Simulation summary

* Ga2InBP4 in R3m, +1% biaxial (0001) strain at constant perpendicular cell length: DFT (PBEsol) minimum optical phonon frequency ω_min at the Γ point (imaginary modes negative) 51.28 cm^-1
* ordered AuGaTe1.5Se0.5 in C2, -3.6% biaxial (001) strain at constant perpendicular cell length: r2SCAN meta-GGA E_strained − E_unstrained 30.97 meV/atom, average in-plane stress (tensile positive) -5.202 GPa
* ZrHfGeN in P-6m2: DFT (PBEsol) ΔEf -1.28 eV atom⁻¹
* V5NbHf2S12 in P1, (001)-plane biaxial strain: +1.2%: r2SCAN meta-GGA atomic volume 20.2 Å^3/atom
* K2TiTeO6 in Fm-3m: r2SCAN meta-GGA (remark: doubtful: two programs disagree under PBEsol) static dielectric constant κ 37.9
* ordered Hg0.25Cd0.75O in Pmmm, uniaxial strain ∥ [010]: +1.5%: HSE06 hybrid DFT computed VBM–CBM gap 0.00 eV
* RhVNb2 in P4/mmm, (001)-plane biaxial strain: +1.5%: SG4 atomic volume 15.6 Å^3/atom
* Sr2MgAu in R3m: DFT (PBEsol) minimum optical phonon frequency ω_min at the Γ point (imaginary modes negative) 62.38 cm^-1, basal-plane resistivity due to electron-phonon scattering at 300 K 25.12 uOhm cm, c-axis electron-phonon resistivity at 300 K 29.89 uOhm cm, electron-phonon coupling strength λ 0.319, electronic MFP λe (T = 300 K) 7.413 nm
* WMgN2 in P63mc: r2SCAN+SOC effective mass of electrons 0.51 m₀
* PdVGeSi in Pmn21, cell parameters taken from HfPdGeSi: HISS mean density of states in a window of roughly ±0.2 eV centred on EF 0.256 states/eV per atom, near-EF spin polarization -83.33 %, maximum spin magnetic moment on a single atom 2.552 μB
* CuAg2PSe4 in I-4: GAM computed smallest valence-to-conduction band gap at the same k-point 0.621 eV
* Mn3Ca2As2O2 in I-4m2: DFT (PBEsol) total magnetic moment per atom 0.42 μB/atom
* orthorhombic CuGeO3: r2SCAN+rVV10 (remark: not the ground state) ΔEf -1.40 eV atom⁻¹
* MgZr2ScN in P4/mmm: HSE06 hybrid DFT computed VBM–CBM gap 0.00 eV
* Ni5SiAs in P4/mmm: HSE06 hybrid DFT single-crystal elastic constant C33 264.0 GPa, single-crystal elastic constant C44 93.00 GPa, VRH Poisson's ratio 0.344, polycrystalline P-wave velocity 6.032 km s⁻¹, polycrystalline transverse sound velocity 2.944 km s⁻¹, Debye temperature from elastic constants 436.5 K
* B7P2Bi3Sb2 in R3m, at 5 GPa: Hartree-Fock atomic volume 16.9 Å^3/atom
* ordered In0.5GaAl0.5NP in Pm: r2SCAN meta-GGA average distance from Ga to its 4 nearest neighbors 2.183 angstrom, average distance from In to its 4 nearest neighbors 2.326 angstrom
* Rh2LaAsP in I4mm: DFT-LDA computed VBM–CBM gap 0.00 eV
* VNbF6 in I4/mmm: HSE06 hybrid DFT ΔEf -3.23 eV atom⁻¹
* SnZnAuZr in Pmmm: SCAN ΔEf -0.50 eV atom⁻¹
* MgS in F-43m: RPA@r2SCAN (remark: doubtful: it includes the strain energy of another functional's geometry) ΔEf -1.78 eV atom⁻¹ [measured: MgS (rock salt, Fm-3m): formation enthalpy -346 kJ/mol]
* Pd2Ti in I4/mmm: r2SCAN meta-GGA mean density of states in a window of roughly ±0.2 eV centred on EF 0.651 states/eV per atom, mean carrier speed at the Fermi energy 3.270 10⁵ m/s
* Hf2TiCN2 in I4mm, cell parameters taken from TiNb2CN2: HSE03 mean density of states in a window of roughly ±0.2 eV centred on EF 0.247 states/eV per atom
* GaAl2P2As in I-4m2, +4.5% biaxial strain in the (001) plane: HSE06 hybrid DFT computed VBM–CBM gap 1.74 eV
* FeNbHf in Imma, cell parameters taken from TaNbFe: r2SCAN meta-GGA minimum optical phonon frequency ω_min at the Γ point (imaginary modes negative) 61.85 cm^-1
* SrLaCu2As2 in P-3m1: r2SCAN meta-GGA mean density of states in a window of roughly ±0.2 eV centred on EF 0.321 states/eV per atom, Drude plasma energy ħω_p averaged over directions 2.456 eV, ωp (basal plane) 2.960 eV, c-axis unscreened plasma energy 0.755 eV, direction-averaged ρλ 30.44 10⁻¹⁶ Ω m², (ρλ)_ab 21.13 10⁻¹⁶ Ω m²
* IrLiS2 in P-3m1: GAM (remark: doubtful) effective mass of electrons 0.48 m₀
* CoTe in P63/mmc, cell parameters taken from CrTe: MS-PBEl total magnetic moment per atom 0.68 μB/atom
* AgPdSr2P2 in P-6m2: DFT-LDA mean density of states in a window of roughly ±0.2 eV centred on EF 0.265 states/eV per atom
* RhZrP in F-43m: LDA (VWN) (remark: doubtful) effective mass of electrons 0.39 m₀
* CsCl-type AlRu, uniaxial ε_[111] = -4.5%, ε⊥ = 0: rev-vdW-DF2 minimum optical phonon frequency ω_min at the Γ point (imaginary modes negative) 312.4 cm^-1
* Nb2S in P4/nmm, uniaxial ε_[110] = +3%, ε⊥ = 0: SCAN+rVV10 mean density of states in a window of roughly ±0.2 eV centred on EF 0.623 states/eV per atom, E_strained − E_unstrained 13.73 meV/atom, stress along the uniaxial loading direction (positive for tension) 8.700 GPa